Calculated properties

gaseous TaH3⁻, quartet, anion of: tantalum trihydride by ωB97X-D3(BJ) => Ta Hirshfeld charge -0.25 e, Hirshfeld atomic charge of each H -0.25 e, Hirshfeld spin density on Ta 2.85, Hirshfeld spin on each H 0.05
gaseous TaH4⁺, singlet, cation of: tantalum tetrahydride by ωB97X-D3(BJ) => Ta Hirshfeld charge 1.16 e, Hirshfeld atomic charge of each H -0.04 e
gaseous Ta(NtBu)(NEt2)2⁻, singlet, anion of: (tert-butylimido)bis(diethylamido)tantalum by ωB97X-D3(BJ) => Ta Hirshfeld charge 0.20 e, Hirshfeld partial charge of the tert-butylimido (NtBu) ligand -0.54 e, Hirshfeld charge on each diethylamido ligand -0.33 e
gaseous Ta(NtBu)(OH)2⁻, singlet, anion of: (tert-butylimido)dihydroxotantalum by ωB97X-D3(BJ) => Ta Hirshfeld charge 0.12 e, Hirshfeld partial charge of the tert-butylimido (NtBu) ligand -0.58 e, Hirshfeld group charge of each hydroxido ligand -0.27 e
gaseous TaCl4(OiPr)⁺, doublet, cation of: tetrachloro(isopropoxo)tantalum by ωB97X-D3(BJ) => Ta Hirshfeld charge 0.72 e, algebraically smallest Hirshfeld charge of an individual chlorine atom -0.03 e, highest net charge on an individual chlorine atom from Hirshfeld population analysis 0.08 e, net Hirshfeld charge on the OiPr ligand 0.18 e, Hirshfeld spin density on Ta 0.01, lowest Hirshfeld spin population on a single Cl atom 0.00
gaseous Ta(SH)2⁻, triplet, anion of: bis(sulfanyl)tantalum by ωB97X-D3(BJ) (remark: a ground state's spin is unsure) => Ta Hirshfeld charge -0.32 e, charge per SH group (Hirshfeld) -0.34 e, Hirshfeld spin density on Ta 1.95, Hirshfeld spin population on each sulfanyl ligand 0.03
gaseous TaBr2⁺, triplet, cation of: tantalum dibromide by ωB97X-D3(BJ) => Ta Hirshfeld charge 0.81 e, Hirshfeld atomic charge of each Br 0.10 e, Hirshfeld spin density on Ta 1.93, Hirshfeld spin on each Br 0.03
gaseous Ta(SiH3)F4, name: tetrafluoro(silyl)tantalum by ωB97X-D3(BJ) => Ta Hirshfeld charge 0.83 e, net Hirshfeld charge of the SiH3 fragment 0.00 e, algebraically smallest Hirshfeld charge of an individual fluorine atom -0.22 e, highest net charge on an individual fluorine atom from Hirshfeld population analysis -0.20 e
gaseous Ta(NEt2)2⁻, triplet, anion of: bis(diethylamido)tantalum by ωB97X-D3(BJ) (remark: a ground state's spin is unsure) => Ta Hirshfeld charge -0.17 e, Hirshfeld charge on each diethylamido ligand -0.41 e, Hirshfeld spin density on Ta 1.88, Hirshfeld spin population on each diethylamido ligand 0.05
gaseous TaF5(CO), name: carbonylpentafluorotantalum by ωB97X-D3(BJ) => Ta Hirshfeld charge 0.90 e, algebraically smallest Hirshfeld charge of an individual fluorine atom -0.23 e, highest net charge on an individual fluorine atom from Hirshfeld population analysis -0.18 e, charge on the carbonyl ligand from Hirshfeld population analysis 0.20 e
gaseous TaCl4(NC4H8)⁺, doublet, cation of: tetrachloro(pyrrolidino)tantalum by ωB97X-D3(BJ) => Ta Hirshfeld charge 0.68 e, algebraically smallest Hirshfeld charge of an individual chlorine atom -0.03 e, highest net charge on an individual chlorine atom from Hirshfeld population analysis -0.01 e, Hirshfeld charge on the pyrrolidino ligand 0.39 e, Hirshfeld spin density on Ta 0.02, lowest Hirshfeld spin population on a single Cl atom 0.01
gaseous TaH2Cl, name: chlorodihydridotantalum by ωB97X-D3(BJ) => Ta Hirshfeld charge 0.47 e, Hirshfeld atomic charge of each H -0.16 e, Cl Hirshfeld charge -0.15 e, Hirshfeld spin density on Ta 1.93, Hirshfeld spin on each H 0.02, Hirshfeld spin density on Cl 0.02
gaseous Ta(NtBu)(NEtMe)⁻, doublet, anion of: (tert-butylimido)(ethylmethylamido)tantalum by ωB97X-D3(BJ) => Ta Hirshfeld charge -0.06 e, Hirshfeld partial charge of the tert-butylimido (NtBu) ligand -0.57 e, Hirshfeld fragment charge q(NEtMe) -0.36 e, Hirshfeld spin density on Ta 0.99, Hirshfeld fragment spin of the tert-butylimide ligand -0.01, sum of Hirshfeld atomic spin populations over the ethylmethylamido ligand 0.03
gaseous TaF4(NH2)⁺, doublet, cation of: amidotetrafluorotantalum by ωB97X-D3(BJ) => Ta Hirshfeld charge 1.17 e, Hirshfeld atomic charge of each F -0.13 e, Hirshfeld fragment charge of the amide (NH2) ligand 0.37 e, Hirshfeld spin density on Ta 0.03, Hirshfeld spin on each F 0.02, amido ligand spin population (Hirshfeld) 0.95
gaseous TaF(OH)⁻, triplet, anion of: fluoro(hydroxo)tantalum by ωB97X-D3(BJ) (remark: a ground state's spin is unsure) => Ta Hirshfeld charge -0.40 e, F Hirshfeld charge -0.33 e, Hirshfeld charge on the hydroxyl group -0.27 e, Hirshfeld spin density on Ta 2.00, Hirshfeld spin density on F 0.00, spin population (Hirshfeld) of the hydroxido ligand 0.00
gaseous Ta(SiH3)Cl4, name: tetrachloro(silyl)tantalum by ωB97X-D3(BJ) => Ta Hirshfeld charge 0.51 e, net Hirshfeld charge of the SiH3 fragment -0.06 e, algebraically smallest Hirshfeld charge of an individual chlorine atom -0.12 e, highest net charge on an individual chlorine atom from Hirshfeld population analysis -0.10 e
gaseous TaO2(OH)⁺, doublet, cation of: hydroxodioxotantalum by ωB97X-D3(BJ) => Ta Hirshfeld charge 1.33 e, lowest Hirshfeld charge of any monatomic O ligand on the Ta centre -0.24 e, highest Hirshfeld atomic charge of a terminal oxygen bound to the central tantalum -0.09 e, Hirshfeld charge on the hydroxyl group 0.00 e, Hirshfeld spin density on Ta -0.06, lowest Hirshfeld spin population among terminal O ligands on the Ta center 0.19
gaseous TaEt⁺, quartet, rearranged, cation of: ethyltantalum by ωB97X-D3(BJ) => Ta Hirshfeld charge 0.84 e, Hirshfeld spin density on Ta 2.84
gaseous TaHCl3⁺, singlet, cation of: trichlorohydridotantalum by ωB97X-D3(BJ) => Ta Hirshfeld charge 0.81 e, H Hirshfeld charge -0.04 e, Hirshfeld atomic charge of each Cl 0.07 e
gaseous TaCl5(NHMe2), name: pentachloro(dimethylamine)tantalum by ωB97X-D3(BJ) => Ta Hirshfeld charge 0.56 e, algebraically smallest Hirshfeld charge of an individual chlorine atom -0.18 e, highest net charge on an individual chlorine atom from Hirshfeld population analysis -0.11 e, Hirshfeld charge on the dimethylamine ligand 0.23 e
gaseous TaHF4⁺, doublet, rearranged, cation of: tetrafluorohydridotantalum by ωB97X-D3(BJ) => Ta Hirshfeld charge 1.13 e, H Hirshfeld charge 0.32 e, algebraically smallest Hirshfeld charge of an individual fluorine atom -0.16 e, highest net charge on an individual fluorine atom from Hirshfeld population analysis -0.03 e, Hirshfeld spin density on Ta 0.93, Hirshfeld spin density on H 0.00
gaseous TaCl3(OH), name: trichloro(hydroxo)tantalum by ωB97X-D3(BJ) => Ta Hirshfeld charge 0.60 e, Hirshfeld atomic charge of each Cl -0.17 e, Hirshfeld charge on the hydroxyl group -0.11 e, Hirshfeld spin density on Ta 0.80, Hirshfeld spin on each Cl 0.05, spin population (Hirshfeld) of the hydroxido ligand 0.03
gaseous TaMeCl4⁺, doublet, cation of: tetrachloro(methyl)tantalum by ωB97X-D3(BJ) => Ta Hirshfeld charge 0.70 e, methyl ligand Hirshfeld charge q(Me) 0.17 e, Hirshfeld atomic charge of each Cl 0.04 e, Hirshfeld spin density on Ta 0.12, integrated Hirshfeld spin density on the methyl group 0.75, Hirshfeld spin on each Cl 0.03
gaseous TaI2⁻, triplet, anion of: tantalum diiodide by ωB97X-D3(BJ) (remark: a ground state's spin is unsure) => Ta Hirshfeld charge -0.29 e, Hirshfeld atomic charge of each I -0.36 e, Hirshfeld spin density on Ta 1.90, Hirshfeld spin on each I 0.05
gaseous Ta(NtBu)(NEt2)⁻, doublet, anion of: (tert-butylimido)(diethylamido)tantalum by ωB97X-D3(BJ) => Ta Hirshfeld charge -0.06 e, Hirshfeld partial charge of the tert-butylimido (NtBu) ligand -0.57 e, net charge on the diethylamido moiety from Hirshfeld population analysis -0.37 e, Hirshfeld spin density on Ta 0.98, Hirshfeld fragment spin of the tert-butylimide ligand -0.01, Hirshfeld spin on the diethylamide ligand 0.03
gaseous TaPhF4, name: tetrafluoro(phenyl)tantalum by ωB97X-D3(BJ) => Ta Hirshfeld charge 0.92 e, Hirshfeld charge on the phenyl ligand -0.05 e, algebraically smallest Hirshfeld charge of an individual fluorine atom -0.22 e, highest net charge on an individual fluorine atom from Hirshfeld population analysis -0.21 e
gaseous TaF4(OtBu)⁺, doublet, rearranged, cation of: (tert-butoxo)tetrafluorotantalum by ωB97X-D3(BJ) => Ta Hirshfeld charge 0.99 e, algebraically smallest Hirshfeld charge of an individual fluorine atom -0.18 e, highest net charge on an individual fluorine atom from Hirshfeld population analysis -0.15 e, Hirshfeld spin density on Ta 0.14, Hirshfeld spin on each F 0.02
gaseous TaO(OH), name: hydroxooxotantalum by ωB97X-D3(BJ) => Ta Hirshfeld charge 0.51 e, Hirshfeld charge of the monatomic O ligand on the Ta center -0.39 e, Hirshfeld charge on the hydroxyl group -0.12 e
gaseous Ta(SH)⁺, quartet, cation of: (sulfanyl)tantalum by ωB97X-D3(BJ) => Ta Hirshfeld charge 0.88 e, net charge on the sulfhydryl group from Hirshfeld population analysis 0.12 e, Hirshfeld spin density on Ta 2.94, Hirshfeld spin population on the sulfanyl ligand 0.06
gaseous TaF5(NHMe2), name: (dimethylamine)pentafluorotantalum by ωB97X-D3(BJ) => Ta Hirshfeld charge 0.87 e, algebraically smallest Hirshfeld charge of an individual fluorine atom -0.24 e, highest net charge on an individual fluorine atom from Hirshfeld population analysis -0.21 e, Hirshfeld charge on the dimethylamine ligand 0.30 e
gaseous TaCl4(NH2)⁻, doublet, anion of: amidotetrachlorotantalum by ωB97X-D3(BJ) => Ta Hirshfeld charge 0.42 e, algebraically smallest Hirshfeld charge of an individual chlorine atom -0.35 e, highest net charge on an individual chlorine atom from Hirshfeld population analysis -0.27 e, Hirshfeld fragment charge of the amide (NH2) ligand -0.17 e, Hirshfeld spin density on Ta 0.79, lowest Hirshfeld spin population on a single Cl atom 0.02
gaseous Ta(vinyl)F4⁻, doublet, anion of: tetrafluoro(vinyl)tantalum by ωB97X-D3(BJ) => Ta Hirshfeld charge 0.65 e, vinyl ligand charge (Hirshfeld) -0.41 e, algebraically smallest Hirshfeld charge of an individual fluorine atom -0.34 e, highest net charge on an individual fluorine atom from Hirshfeld population analysis -0.28 e, Hirshfeld spin density on Ta 0.54, net spin population on the vinyl moiety from Hirshfeld partitioning 0.36